Calculated properties

r2SCAN meta-GGA run on amorphous InGaZnO4 of low density (5.24 g/cm³), O atom (bonded to 2 Ga and 1 Zn; 3.37 Å from the defect) at interstitial H (charge -1; as H on metal; nearest metals Zn at 1.7 Å, Zn at 1.8 Å, In at 3.1 Å, In at 3.4 Å and Zn at 3.7 Å) (remark: such values missed their lab check; a learned potential made the glass; the structure isn't a minimum in HSE06; usually not the lowest form at this charge; includes a lasting rearrangement of the glass) finished: C_Q (e²qQ/h) of ¹⁷O = 5.33 MHz, electric-field-gradient (EFG) asymmetry η = 0.47